Computed values

MnZn (P4/mmm) was studied in DFT-PBEsol, where its magnetic moment per atom equals 1.4 μ_B/atom.
Within BEEF-vdW, trigonal Fe₂Co₂PtNi (P3̄m1) is found to have a magnetic moment per atom of 1.6 μ_B/atom.
CoPdNi2 (P4/mmm) was studied in DFT-PBEsol, where its magnetic moment per atom equals 0.8 μ_B/atom.
Within DFT-r2SCAN, MnRh3Ga2 (P2/m) is found to have a magnetic moment per atom of 0.8 μ_B/atom.